crystal  symmetry  system  theory  remark  result
In4AlGaTe2Se4  Cm  -  rev-vdW-DF2  -  enthalpy of formation -0.43 eV/atom
Au4Yb  C2/m, no. 12  Cd substituting for Au, 1 in 24  r2SCAN  -  a 9.423 Å; unit-cell parameter b 4.286 Å; c 6.666 Å; average bond length at the dopant site (12 nearest neighbors) 3.012 Å; relative change in volume per atom 0.519 %
AlCoIrTa  P4mm, no. 99  Nb substituting for Ta, 1 in 8  r2SCAN+SOC  doubtful: it includes the strain energy of another functional's geometry  substitution energy 0.09 eV
Cs2Al2P2S  C2/m  (010) surface, 5.9 Å film  r2SCAN+SOC  -  E_vac − E_CBM 2.05 eV
AgRbO2  Pmmm, no. 47  -  r2SCAN  -  a 3.046 Å; unit-cell parameter b 3.776 Å; c 6.012 Å
CuNi3La2As4  P-4m2, no. 115  Au substituting for Cu, 1 in 4  PBEsol  -  density of electronic states g(E) within roughly 0.4 eV on either side of the Fermi level 0.389 states/eV per atom
Zn3CdBe3S7  R3m, no. 160  neutral Zn vacancy (site 2 of 3), 42-atom cell, from the pure elements  PBEsol  -  formation enthalpy 3.82 eV
Sn3Ge7Si2  P3m1, no. 156  neutral Ge vacancy (site 2 of 7), 36-atom cell, from the pure elements  PBEsol  -  formation enthalpy 1.94 eV
Hf3TiPt18In2  I4mm  -  r2SCAN  -  enthalpy of formation -0.92 eV/atom
MgBeSn2As4  I-4  (100) surface, 14.4 Å film  PBEsol  -  IP 4.65 eV
CaRuGa2  R-3m  (11-20) surface, 4.2 Å film  HSE06  -  theoretical band gap 0.00 eV
InZnCoZr  F-43m, no. 216  neutral antisite Zn on the Zr sublattice, 32-atom cell  HSE06  -  density of electronic states g(E) within roughly 0.4 eV on either side of the Fermi level 0.296 states/eV per atom; spin polarization P close to the Fermi level -22.94 %; cell spin magnetic moment 13.29 Bohr magnetons; maximum local spin moment 1.930 Bohr magnetons